Simulation summary

According to transition-state theory with Eckart tunneling on ωB97M-V//ωB97X-D3(BJ), the gas-phase ligand exchange Hf(N(CH3)2)3Cp + AlCl3 → Hf(N(CH3)2)3Cl + AlCpCl2 (remark: not checked against measurements; overstated, as the saddle lies below the reactants; the pair may be trapped as a complex) has a log10 rate constant (cm3 molecule-1 s-1, 100 °C, high-P limit) of -11.0, a log10 rate constant (cm3 molecule-1 s-1, 200 °C, high-P limit) of -11.0, a log10 rate constant (cm3 molecule-1 s-1, 300 °C, high-P limit) of -11.9 and a log10 rate constant (cm3 molecule-1 s-1, 400 °C, high-P limit) of -12.7.

At the transition-state theory with Eckart tunneling on r2SCAN-D4//ωB97X-D3(BJ) level, the gas-phase protolysis WOCl4 + CH3SH → WO(CH3S)Cl3 + HCl (remark: the same calculation in ωB97M-V missed its lab check on rates) shows a log10 rate constant (cm3 molecule-1 s-1, 100 °C, high-P limit) of -15.7, a log10 rate constant (cm3 molecule-1 s-1, 200 °C, high-P limit) of -15.5, a log10 rate constant (cm3 molecule-1 s-1, 300 °C, high-P limit) of -15.2 and a log10 rate constant (cm3 molecule-1 s-1, 400 °C, high-P limit) of -15.0.